Calculated properties

Formula  System  Theory  Remark  Result
added carbon atom in amorphous TiN  in a single cell, at the most stable site, nearest Ti atoms at 2.10, 2.12, 2.13, 2.15, 2.20, 2.28 Å, bare DFT energy without ZPE  RPBE on rescaled r²SCAN geometries  not checked against measurements; a site's energy may be too low, if the glass itself settled; a most stable site has a host atom moved to another place, and a lower one may have been missed; a learned potential made the glass  per-atom solution energy at the ground-state site, relative to diamond -0.68 eV
added sulfur atom in amorphous MoN  single structural model, most stable position, neighboring molybdenum atoms at 2.32, 2.48, 2.71 and 2.82 Å, no zero-point correction  PBEsol on rescaled r²SCAN geometries  not checked against measurements; a most stable site has a host atom moved to another place, and a lower one may have been missed; a learned potential made the glass  solution energy Es per dissolved atom at the energetically preferred site, from S2 gas (spin S = 1) -1.66 eV
added oxygen atom in amorphous Ti47N33O20  single cell, lowest-energy site, Ti neighbors at 1.94, 1.99 and 2.12 Å, no ZPE  PBEsol on rescaled r²SCAN geometries  not checked against measurements; the glass itself settled at a site, which makes this unsure; a cell of the glass isn't fully settled; a most stable site has a host atom moved to another place, and a lower one may have been missed; a learned potential made the glass  solution energy Es per dissolved atom at the energetically preferred site, from O2 gas (spin S = 1) -4.52 eV
added helium atom in amorphous Ru50Ta50  one model cell, minimum-energy site, neighbouring Ta (1.89, 2.22 Å) and Ru (2.37 Å), no ZPE  RPBE on rescaled r²SCAN geometries  not checked against measurements; a learned potential made the glass  Es at the lowest-energy site per atom, relative to gas-phase He 2.96 eV
added chlorine atom in amorphous Ti37Al27C36  single cell, most stable site, neighbours Ti 2.46, 2.54, 2.57, 2.75, 2.95 Å, no ZPE  RPBE on rescaled r²SCAN geometries  not checked against measurements; a site's energy may be too low, if the glass itself settled; a most stable site has a host atom moved to another place, and a lower one may have been missed; a learned potential made the glass  solution energy per atom at the most stable site relative to Cl2 gas 0.08 eV
added oxygen atom in amorphous W4N  single structural model, most stable position, neighboring tungsten atoms at 2.07, 2.11, 2.11 and 2.23 Å, no zero-point correction  PBEsol on rescaled r²SCAN geometries  not checked against measurements; a most stable site has a host atom moved to another place, and a lower one may have been missed; a learned potential made the glass  solution energy Es per dissolved atom at the energetically preferred site, from O2 gas (spin S = 1) -2.89 eV
added nitrogen atom in amorphous Ta50N32O18  single structural model, most stable position, neighboring tantalum atoms at 1.98, 2.01, 2.10 and 2.16 Å, no zero-point correction  r2SCAN  not checked against measurements; a site's energy may be too low, if the glass itself settled; a most stable site has a host atom moved to another place, and a lower one may have been missed; a learned potential made the glass  solution energy per atom at the most stable site relative to N2 gas -2.32 eV
added chlorine atom in amorphous TiSi  average over simulation cells, zero-point energy not included  PBEsol on rescaled r²SCAN geometries  not checked against measurements; a site's energy may be too low, if the glass itself settled; a most stable site has a host atom moved to another place, and a lower one may have been missed; a learned potential made the glass  solution energy per atom at the most stable site relative to Cl2 gas -0.57 eV
added hydrogen atom in amorphous Ti42C17N41  one model cell, minimum-energy site, neighbouring C (1.10, 2.15 Å) and Ti (2.34 Å), no ZPE  r2SCAN  not checked against measurements; a learned potential made the glass  solution energy per atom at the most stable site relative to H2 gas -0.65 eV
added fluorine atom in amorphous TiN  single cell, lowest-energy site, Ti neighbors at 2.06, 2.13 and 2.13 Å, no ZPE  PBEsol on rescaled r²SCAN geometries  not checked against measurements; the glass itself settled at a site, which makes this unsure; a most stable site has a host atom moved to another place, and a lower one may have been missed; a learned potential made the glass  solution energy per atom at the most stable site relative to F2 gas -4.76 eV
added chlorine atom in amorphous Al60Ti40  single structural model, most stable position, neighboring titanium atoms at 2.42, 2.45, 2.45 and 2.50 Å, no zero-point correction  r2SCAN  not checked against measurements; a site's energy may be too low, if the glass itself settled; a most stable site has a host atom moved to another place, and a lower one may have been missed; a learned potential made the glass  solution energy per atom at the most stable site relative to Cl2 gas -0.69 eV
added carbon atom in amorphous Mo2C  in a single cell, at the most stable site, nearest Mo atoms at 2.06, 2.09, 2.11, 2.13, 2.13, 2.23 Å, bare DFT energy without ZPE  r2SCAN  not checked against measurements; a learned potential made the glass  per-atom solution energy at the ground-state site, relative to diamond -0.57 eV
added oxygen atom in amorphous Ru50Ti50  single structural model, most stable position, neighboring titanium atoms at 1.94, 1.95, 1.97 and 1.98 Å, no zero-point correction  RPBE on rescaled r²SCAN geometries  not checked against measurements; a learned potential made the glass  solution energy Es per dissolved atom at the energetically preferred site, from O2 gas (spin S = 1) -3.88 eV
added hydrogen atom in amorphous W36Si14N50  average over simulation cells, zero-point energy not included  RPBE on rescaled r²SCAN geometries  not checked against measurements; a site's energy may be too low, if the glass itself settled; a learned potential made the glass  solution energy per atom at the most stable site relative to H2 gas -0.35 eV
added bromine atom in amorphous W2N  in one cell, at the most stable site, with nearby atoms W 2.47, W 2.57, W 2.72, N 2.81, W 3.11 Å away, without zero-point energy  RPBE on rescaled r²SCAN geometries  not checked against measurements; the glass itself settled at a site, which makes this unsure; a most stable site has a host atom moved to another place, and a lower one may have been missed; a learned potential made the glass  solution energy per atom at the most stable site relative to Br2 gas 1.19 eV
added fluorine atom in amorphous Ta4N  single structural model, most stable position, neighboring tantalum atoms at 2.21, 2.23, 2.49 and 2.55 Å, no zero-point correction  r2SCAN  not checked against measurements; a most stable site has a host atom moved to another place, and a lower one may have been missed; a learned potential made the glass  solution energy per atom at the most stable site relative to F2 gas -3.37 eV